Calculated properties

Formula & Symmetry & Theory & Result \\
\hline
Sr3BiP & Pm-3m & r2SCAN+rVV10 & elastic constant (C11) 90.8 GPa; elastic constant (C12) 5.6 GPa; elastic constant (C44) 17.1 GPa \\
RhSbTe & P2₁3 & r2SCAN & elastic constant (C11) 236 GPa; elastic constant (C12) 52.2 GPa; elastic constant (C44) 62.2 GPa \\
SnZnMg & P6₃mc & r2SCAN & elastic constant (C11) 91.4 GPa; elastic constant (C12) 63.9 GPa; elastic constant (C13) 28.6 GPa; elastic constant (C33) 89.1 GPa; elastic constant (C44) 24.6 GPa \\
MgLa₃C₄ & C2/m & r2SCAN & elastic constant (C11) 151 GPa; elastic constant (C12) 38.7 GPa; elastic constant (C13) 38.6 GPa; elastic constant (C22) 148 GPa; elastic constant (C23) 36.5 GPa; elastic constant (C33) 184 GPa \\
SrRh4Si3 & P4/mmm & r2SCAN & elastic constant (C11) 224 GPa; elastic constant (C12) 110 GPa; elastic constant (C13) 55.3 GPa; elastic constant (C33) 115 GPa; elastic constant (C44) 56.8 GPa; elastic constant (C66) 125 GPa \\
Au₂Pd₂Nb & C2/m & r2SCAN & elastic constant (C11) 296 GPa; elastic constant (C12) 174 GPa; elastic constant (C13) 130 GPa; elastic constant (C22) 265 GPa; elastic constant (C23) 165 GPa; elastic constant (C33) 270 GPa \\
WCuO₄ & P1̄ & r2SCAN & elastic constant (C45) 8.0 GPa; elastic constant (C46) 2.8 GPa; elastic constant (C56) -11.4 GPa \\
BaP2O6 & P21/c & r2SCAN & elastic constant (C46) -0.7 GPa \\
Y6ScSe8 & Fm-3m & r2SCAN+rVV10 & elastic constant (C11) 189 GPa; elastic constant (C12) 19.9 GPa; elastic constant (C44) 28.2 GPa \\
PtCoW & Imm2 & r2SCAN & elastic constant (C11) 447 GPa; elastic constant (C12) 219 GPa; elastic constant (C13) 135 GPa; elastic constant (C22) 367 GPa; elastic constant (C23) 250 GPa; elastic constant (C33) 458 GPa \\
Na₃CoCO₇P & P2₁ & r2SCAN+U & elastic constant (C44) 3.3 GPa; elastic constant (C55) 40.9 GPa; elastic constant (C66) 28.7 GPa; elastic constant (C15) 7.1 GPa; elastic constant (C25) 4.1 GPa; elastic constant (C35) -0.3 GPa \\
C₁₃H₉BF₂N₂O & Cc & r2SCAN+rVV10 & elastic constant (C11) 18.4 GPa; elastic constant (C12) 6.8 GPa; elastic constant (C13) 11.7 GPa; elastic constant (C22) 18.5 GPa; elastic constant (C23) 5.6 GPa; elastic constant (C33) 17.7 GPa \\